formula & space group & case & theory & result \\
\hline
TaNbMo$_{12}$ & #148 & - & PET-OMat-S (machine-learned potential) & θ$_{D}$ from elastic constants 410.5 K \\
TiV$_{2}$C$_{2}$ & - & (11$\bar{2}$0) surface slab, about 7 Å thick (on the ordered crystal's own axes), with Zr for the outermost Ti & r2SCAN & density of electronic states g(E) within roughly 0.2 eV on either side of the Fermi level 0.425 states/eV per atom; spin polarization near the Fermi level 5.46 %; largest on-site spin moment 0.737 μB \\